{"compound": "Rb2MgICl3", "space_group": "Immm", "method": "r2SCAN+D3(BJ)-ATM", "remark": "doubtful: the cell and its end members may not have kept one structure", "ΔH_mix relative to Rb2MgI4 (I4/mmm) and Rb2MgCl4 (I4/mmm) [meV/atom]": 77.79}